Within r²SCAN+U, Mg$_7$NiSi$_4$O$_{16}$ (No. 2) is found to have a mean force-constant self-term for Mg of 169 N/m, a mean force-constant self-term for Ni of 213 N/m, a mean force-constant self-term for Si of 752 N/m and a mean force-constant self-term for O of 298 N/m. Within r2SCAN meta-GGA, RhSi$_2$O(PO$_4$)$_3$ (No. 150) is found to have a mean force-constant self-term for Rh of 538 N/m, a mean force-constant self-term for Si of 776 N/m, a mean force-constant self-term for P of 1021 N/m and a mean force-constant self-term for O of 414 N/m. yttrium iridium silicide (YIrSi) (No. 62) was studied in r2SCAN meta-GGA, where its mean force-constant self-term for Y equals 149 N/m, its mean force-constant self-term for Ir equals 149 N/m and its mean force-constant self-term for Si equals 160 N/m. ordered MgHf$_{0.5}$Zr$_{0.5}$N$_2$ (No. 10) was studied in r2SCAN meta-GGA, where its mean force-constant self-term for Mg equals 125 N/m, its mean force-constant self-term for Hf equals 316 N/m, its mean force-constant self-term for Zr equals 317 N/m and its mean force-constant self-term for N equals 213 N/m. LiFeAs$_2$O$_7$ (No. 5) was studied in r²SCAN+U, where its mean force-constant self-term for Li equals 37 N/m, its mean force-constant self-term for Fe equals 258 N/m, its mean force-constant self-term for As equals 761 N/m and its mean force-constant self-term for O equals 279 N/m. KP4N7 (Pnma) was studied in r2SCAN meta-GGA, where its mean force-constant self-term for K equals 34 N/m, its mean force-constant self-term for P equals 793 N/m and its mean force-constant self-term for N equals 478 N/m. ordered AgInSe$_{0.5}$S$_{1.5}$ (No. 5) was studied in r²SCAN+rVV10, where its mean force-constant self-term for Ag equals 48 N/m, its mean force-constant self-term for In equals 154 N/m, its mean force-constant self-term for Se equals 124 N/m and its mean force-constant self-term for S equals 131 N/m. KCo(HCO$_2$)$_3$ (No. 15) was studied in r²SCAN+U, where its mean force-constant self-term for K equals 43 N/m, its mean force-constant self-term for Co equals 171 N/m, its mean force-constant self-term for H equals 211 N/m, its mean force-constant self-term for C equals 917 N/m and its mean force-constant self-term for O equals 425 N/m.